Compound; Space group; Case; Functional; Theoretical VBM–CBM gap [eV]
AgNb4; I4/m, no. 87; in the Mo4Ag lattice; r2SCAN; 0.0